Calculated properties

* (1 1 0) tetragonal Zr₂Cu surface (No. 139), 6.8 Å film: r²SCAN work function 3.87 eV
* (1 1 0) tetragonal Mg₄CuO₅ surface (No. 139), 4.2 Å film: PBEsol (remark: doubtful) work function 4.13 eV